crystal; symmetry; system; theory; remark; result; experiment
GeMg2Se3; P-3m1; -; GGA-PBE; -; ΔHf -0.87 eV/atom; -
YSc4GaN6; Cmmm; -; RPBE; -; calculated energy gap 0.26 eV; -
Ti2Mo5CrN8; P3m1; (0001) in-plane biaxial strain of +3%; GGA-PBE; -; (0001) out-of-plane strain -1.619 %; -
Sr2BiH; P4/mmm; -; GGA-PBEsol; -; average volume per atom 30.4 Å³ per atom; -
niobium(IV) sulfide; -; nanosheet; GGA-PBEsol; -; "lattice parameter a 3.299 Å; mean distance to the closest neighbouring atom 2.461 Å; thickness d from the bottommost to the topmost atom 3.115 Å"; -
ZrPtS2Se2; -; nanosheet, -0.75% in-plane biaxial strain; HSE06@PBE; doubtful; EA 4.57 eV; -
wurtzite magnesium monosulfide; P63mc; -; GGA-PBEsol; -; "min. optical phonon freq. at Γ (imag. as negative) 84.41 cm^-1; ⟨ε∞⟩ 4.114; long-wavelength refractive index n∞ averaged over polarisation directions 2.028; birefringence Δn (ne − no) 0.029"; "MgS (Fm-3m): refractive index = 2.268 (at 589 nm, 298 K); MgS (rock salt, Fm-3m): electronic permittivity = 5.1"
Zr4Se3S; Pm-3m; -; PW91; -; ΔHf -1.12 eV/atom; -